DFT results

Formula	System	Functional	Result
α-GaN	Li-Fe pair (Li_{i}–Fe_{Ga}), charge 0, spin 2, about Cs symmetry, nucleus: Ga with 4 N at 1.92 to 2.00 Å and 1 Li at 2.36 Å, 3.39 Å from the atom with the most spin, mean of 2 alike	HSE06	⁶⁹Ga quadrupole coupling constant 17.8 MHz; asymmetry parameter of the electric-field-gradient (EFG) tensor 0.21; Voronoi spin population of the atom 0.004 electrons; N_s↑ − N_s↓ in the atom's PAW sphere 0.001 electrons; net p-electron spin within the atom's projector augmented-wave sphere 0.001 electrons; N_d↑ − N_d↓ in the atom's PAW sphere 0.002 electrons
monoclinic Ga2O3	Sn-Li pair (Sn_{Ga}–Li_{Ga}), charge 0, spin 1/2, on the Ga site with 6 O at a mean 2.00 Å and the Ga site with 6 O at a mean 2.00 Å, about C1 symmetry, nucleus: Ga with 6 O at 1.93 to 2.05 Å, 2.05 Å from the atom with the most spin	r2SCAN on HSE06 geometries	⁶⁹Ga quadrupole coupling constant 17.1 MHz; Voronoi spin population of the atom -0.007 electrons